## monoclinic HfTi3O8 (Cm, monoclinic), Sb incorporated on the Ti sublattice (site 2 of 3), 1-in-9 replacement
PBEsol results
calculated widest gap near the Fermi level: 2.472 eV
calculated gap between filled and empty levels: 0.000 eV